When Sr5CaGa4As8 [C2] is calculated with HSE, the theoretical E_g is 1.35 eV.